Calculated properties

Calculations on cubic CaZnAgIn in F-43m, #216 (on the lattice of CaAuAgIn) with MS1 yield a density of states within about 0.2 eV of the Fermi level of 0.317 states/eV per atom and a mean Fermi velocity of 9.441 10⁵ m/s.
Calculations on hexagonal MnCuGa in P6₃/mmc, #194 (+2.4% biaxial strain in the (11-20) plane) with mBEEF yield a density of states within about 0.2 eV of the Fermi level of 0.493 states/eV per atom, a spin polarisation near the Fermi level of -54.30 % and a largest spin moment on one atom of 3.834 μB.
Calculations on orthorhombic NbMo₃ in Immm, #71 (at 8 GPa) with MS-B86bl yield a density of states within about 0.2 eV of the Fermi level of 0.484 states/eV per atom and a mean Fermi velocity of 7.716 10⁵ m/s.
With AM05, we obtain for rock-salt ScN in Fm-3m (-3% biaxial strain in the (110) plane) a density of states within about 0.2 eV of the Fermi level of 0.034 states/eV per atom.
Calculations on tetragonal ZnTiPt₆ in P4/mmm, #123 with GGA-PBEsol yield a density of states within about 0.2 eV of the Fermi level of 0.627 states/eV per atom, a shear modulus (Hill average) of 106.0 GPa, a Young's modulus (Hill average) of 279.6 GPa, an elastic constant C11 of 363.1 GPa, an elastic constant C12 of 202.8 GPa and an elastic constant C13 of 205.2 GPa.
Calculations on orthorhombic GaB₄N₄Sb in Imm2, #44 with HISS yield a density of states within about 0.2 eV of the Fermi level of 0.094 states/eV per atom.
Calculations on KAg2SbSe4 in I-42m (-0.5% biaxial strain in the (100) plane) with LDA yield a density of states within about 0.2 eV of the Fermi level of 0.033 states/eV per atom.
Calculations on NiCu3 in Cmmm with HSE yield a density of states within about 0.2 eV of the Fermi level of 0.307 states/eV per atom and a mean Fermi velocity of 7.831 10⁵ m/s.